| compound | space group | theory | density [g/cm³] | energy above competing phases [meV/atom] | cohesive energy [eV/atom] |
|---|---|---|---|---|---|
| rhombohedral AgBrCl₆ | R3̄, no. 148 | r²SCAN+rVV10 | 3.40 | 218 | 1.67 |